Calculated properties

Ga3AlP4 (#215), point defect Pt_Al, alloy with an ordered atomic arrangement by r2SCAN with HSE06 band edges (remark: spin-orbit coupling matters here, and is left out; less sure for a partly filled d or f shell; a charge may not be stable) -> transition level above valence band (+2/+1) 0.07 eV, transition level below conduction band (+2/+1) 2.21 eV, transition level above valence band (-2/-3) 2.17 eV, transition level below conduction band (-2/-3) 0.11 eV
rutile titanium dioxide (#136), point defect W_Ti, charge 0, spin 1, about Cs symmetry, nucleus: Ti with 6 O at 1.88 to 2.01 Å, 2.89 Å from the atom with the most spin by r2SCAN on HSE06 geometries (remark: hardly checked against measurements for such a metal; the orbital term is left out, and may be large; in a test radical the isotropic part was over 25% off the all-electron value) -> axial ⁴⁷Ti hyperfine coupling b (A∥ = a + 2b) -0.75 MHz
Ta3N5 in non-crystalline form, reaction Ta-N + HCl → Ta-Cl + H-N of one molecule with one Ta-N bond, molecule-free reference at a typical 2.06 Å bond, attacked Ta 5-fold coordinated by N, leaving N bound to 4 Ta at 100°, 112° and 134° to the bond by r2SCAN+rVV10 (remark: a learned potential made the glass) -> Bader charge of the attacked Ta 2.57 e, Bader charge of the leaving N -1.61 e
unpassivated Ag(111) surface, reaction WCl5 → WCl4* + Cl* (dissociative adsorption), surface cell area 1.15 nm² by RPBE//r2SCAN+rVV10 (remark: r2SCAN+rVV10 missed its lab check on barriers) -> activation barrier (from the adsorbed state) 0.40 eV, transition-state energy (relative to the separated reactants) 0.82 eV, reverse barrier 0.14 eV, overall barrier (largest rise from any state to a later one) 0.82 eV
gaseous Ru(CO)(N2), name: carbonyl(dinitrogen)ruthenium by binary-encounter-Bethe (BEB) theory on Hartree-Fock orbitals with an ωB97M-V threshold (remark: not checked against measurements) -> total electron-impact ionization cross section at 8 eV 0.0454 Å²
gas-phase protolysis Ni(EtCp)2 + HCOOH → Ni(EtCp)(HCOO) + EtCpH, EtCpH: 1-ethylcyclopentadiene by ωB97X-D3(BJ) -> activation entropy at 298 K and 1 bar (from separated reactants, triplet path) -172.9 J/(mol K), zero-point contribution to the activation enthalpy (from separated reactants, triplet path) -11.5 kJ/mol
β-Ga2O3 (010) surface without adsorbates, Si atom (in H8NSi3; bonded to 2 H and N, and to O of the surface) of reacted trisilylamine (split into H8NSi3 (on Ga and O) and H (on Ga)), adsorbate coverage of 0.73 per nm² by r2SCAN ΔSCF on r2SCAN+rVV10 geometries (remark: its lab check passed, but had no case like this; the surface is metastable, as it has a lower form; other products may be lower) -> core-level Si 2p3/2 binding energy (from the vacuum level of the adsorbate-free surface, calibrated to one measured line) 107.93 eV
the reaction Sc(MeCp)3* → Sc(cyclo[C(CH2)CHCHCHCH])(MeCp)2* + H* on Al/Sc-terminated Al3Sc(111) precovered with 6.9 CH3 per nm², 2.03 nm² cell by harmonic transition-state theory on RPBE//rev-vdW-DF2 (remark: the surface itself rearranges; the layer rearranges into a higher form than its reference, and a lower one may exist; may be too fast, as any rise to the separated fragments isn't counted) -> log10 of the reaction probability per collision from the gas (300 °C, if the layer doesn't block it) -31.5
V_O + NH complex near the a-HfO2/a-SiO2 interface, 5.5 Å deep in a-SiO2, measured from interface 1 by DFT-r2SCAN (remark: one site in one model; shallow levels aren't counted) -> stable charge with the Fermi level at the VBM of amorphous HfO2 1 e, stable charge with the Fermi level at the CBM of amorphous HfO2 0.00 e
iridium interstitial in amorphous MgSiO3, for q = +1, averaged over cells with only the lowest-energy site of each counted by DFT-r2SCAN (remark: a learned potential made the glass) -> Bader charge of Ir 0.47 e, net spin moment 2 μB
amorphous indium-zinc oxide (1:1 In:Zn), Zn atom (neighbours O at 1.92, 1.95 and 1.99 Å; H at 1.62 Å; nearest metal Zn at 2.92 Å; 1.62 Å from the defect) at an O vacancy holding two H (charge 0; as two H on metals; the missing O was bonded to 3 In and 1 Zn; nearest metals Zn at 1.9 Å, In at 2.1 Å, In at 2.2 Å, In at 2.8 Å and In at 3.0 Å) by HSE06 on r2SCAN geometries (remark: such values missed their lab check; a learned potential made the glass) -> quadrupole coupling C_Q of ⁶⁷Zn -21.0 MHz, field-gradient asymmetry η 0.47
GaN (P63mc), recoiling N atom, wurtzite structure, bonded to 4 Ga, 192-atom cell at 0 K, kicked along [0.11 0.08 -0.19 -1], 10° from pointing at a bonded neighbour, on a line that passes 0.3 Å from the Ga atom 1.9 Å ahead, one trajectory after a recoil of 32.6 eV by r2SCAN molecular dynamics -> distance of the struck atom from its site (at 26.51 fs) 1.70 Å, distance of the struck atom from its site (at 39.06 fs) 2.56 Å, distance of the struck atom from its site (at 59.01 fs) 3.39 Å, distance of the struck atom from its site (at 88.12 fs) 4.15 Å, distance of the struck atom from its site (at 129.72 fs) 3.95 Å, distance of the struck atom from its site (at 196.61 fs) 3.84 Å
polar orthorhombic (Pca21) HfO2 with N on 1.56% of the anion sites and H on 1.56% of the anion sites, stress-free, Hf32O62NH cell, uniform polarization reversal with oxygen crossing the cation planes, through Pbcm by DFT-PBEsol (remark: the same calculation in r2SCAN+rVV10 missed its lab check; real films switch at far lower fields) -> intrinsic coercive field from the path's steepest slope (forward) 20.4 MV/cm, intrinsic coercive field from the path's steepest slope (backward) 20.5 MV/cm
Si dangling bond (three O back bonds) near the SiO2/Si(001) interface (model 3), 3.6 Å into the amorphous SiO2 from interface 2, total charge 0, reaction: Si-H + NH3 → Si-NH2 + H2 by RPBE (remark: one path at one site in one model; the reactants have a lower arrangement; not checked against measurements) -> forward barrier 1.21 eV
transition state of the gas-phase reaction Hf(MeCp)2(CH3)2 + SiH3OSiOSiH3 → Hf(Si(CH3)(OSiH3)2)(MeCp)2(CH3), singlet path; second reactant: a molecular model of a twofold Si, which is a silylene; surface modeled: silica by ωB97X-D3(BJ) -> Hf-C distance (breaking bond) 2.29 Å, Hf-C Mayer bond order (breaking bond) 0.97, Hf-Si distance (forming bond) 3.52 Å, Hf-Si Mayer bond order (forming bond) 0.23, Si-C distance (forming bond) 2.85 Å, Si-C Mayer bond order (forming bond) 0.14
pristine GaP(110), reaction AsH2C(CH3)3(g) → AsHC(CH3)3* + H* (dissociative adsorption; AsHC(CH3)3 goes to the Ga atom and H to the P atom) at two bonded surface atoms (bare Ga and bare P), 1.25 nm² surface cell by transition-state theory on rev-vdW-DF2//r2SCAN+rVV10 (remark: r2SCAN+rVV10 missed its lab check on barriers) -> log10 of the rate constant of crossing the barrier in s⁻¹ (from the adsorbed state, 400 °C) 6.0, log10 of the rate constant of crossing the barrier in s⁻¹ (from the adsorbed state, 550 °C) 7.3, log10 of the rate constant of crossing the barrier in s⁻¹ (from the adsorbed state, 700 °C) 8.2
amorphous Ga-Zn oxide (Ga:Zn = 5:1), Ga atom (bonded to 4 O; 2.53 Å from the defect) at interstitial H (charge +1; as a hydroxyl; nearest metals Ga at 2.5 Å, Ga at 2.6 Å, Ga at 3.1 Å, Ga at 3.4 Å and Ga at 3.5 Å) by DFT-r2SCAN (remark: not checked against measurements; a learned potential made the glass; without the cell's charged background, about 0.2 eV higher per unit of positive charge; with the core hole its sign may differ) -> initial-state Ga 1s binding-energy shift (relative to its element's mean in the defect-free film) 0.43 eV, initial-state Ga 1s binding-energy shift (relative to the same atom without the defect) 0.75 eV
dissociation of adsorbed SiH3Cl into SiH3* and Cl* on Si-terminated NbSi2(10-12) bearing 7.8 CH3 per nm², 1.53 nm² surface supercell by harmonic transition-state theory on RPBE//rev-vdW-DF2 (remark: the surface itself rearranges; the layer rearranges into a higher form than its reference, and a lower one may exist; the barrier may be too high, as the path starts above the reactants' lowest state; may include a further rebuilding of the surface; the barrier may be too low, as DFT didn't follow the whole path) -> log10 of the backward rate constant in s⁻¹ (300 °C, per site at unit coverages) 2.2
perovskite CaTiO3 supercell of 8 formula units with 1 Ti replaced by In and 1 H added interstitially, most stable configuration found, fully relaxed, P1 symmetry, pseudocubic a ≤ b ≤ c by PBEsol on r2SCAN+rVV10 geometries (remark: not checked against measurements) -> mean Born effective charge of H along a 0.74 e, mean Born effective charge of H along b 0.90 e, mean Born effective charge of H along c 0.29 e
interstitial H in amorphous Sn-Zn oxide (Sn:Zn = 1:1), 155-atom sample no. 1 by DFT-HSE06 (remark: a learned potential made the glass; not checked against measurements; the RPA puts such levels lower in energy) -> transition level below conduction band (+1/-1, between each charge's most stable site, counting only the hydride at -1) -1.12 eV, transition level below conduction band (+1/-1, between each charge's most stable site) -0.50 eV
amorphous Al2O3 bearing 7.2 fluorine atoms per square nanometer, O atom (bonded to H and O; donating an H bond to F) of intact adsorbed H2O2, adsorbate coverage of 0.90 per nm² by r2SCAN ΔSCF on r2SCAN+rVV10 geometries (remark: its lab check passed, but had no case like this; one small patch, and a learned potential made the glass; the surface is metastable, as it has a lower form; a bond of the surface opens; less sure, as electrons probably drifted into a level that the hole pulls down) -> core-level O 1s binding energy (from the vacuum level of the adsorbate-free surface, calibrated to one measured line) 541.16 eV, core-level O 1s binding-energy shift (relative to the substrate's own line) 3.44 eV, final-state (screening) part of the O 1s shift (relative to the substrate's own line) 1.25 eV
the aqueous equilibrium [Ce(H2O)8]³⁺ + C5H7NO4²⁻ ⇌ [Ce(C5H7NO4)(H2O)5]⁺ + 3 H2O, ligand, in any protonation state: L-glutamate by r2SCAN-D4/SMD//B3LYP-D4 with 12 explicit outer waters (remark: the same calculation in ωB97M-V/SMD missed its lab check; the method's mean absolute error on like measurements is 2.9 log units; Ce's f orbital was held fixed, which can move it by several kJ/mol) -> log10 of the binding constant at 25 °C 9.4
Be on W's site in amorphous W36Si14N50, mean over sites by PBEsol on r2SCAN geometries (remark: not checked against measurements; a learned potential made the glass; some hops don't start from their lowest state; some hops differ from the host atom's; other atoms move most in some hops; sites were chosen for an easy hop of the host's atom) -> activation energy of the vacancy hop relative to W's own (barrier difference less binding) -0.84 eV
β-silicon nitride, (H_i + H_i) complex, M_tot = 1 μ_B at q = -1, M_tot = 0 μ_B at q = -2, metastable state at q = -1 by DFT-r2SCAN (remark: one charge is never the lowest (negative U); the pair isn't bound at some charges; this method missed its lab check) -> transition level above valence band (-1/-2) 1.97 eV, transition level below conduction band (-1/-2) 3.02 eV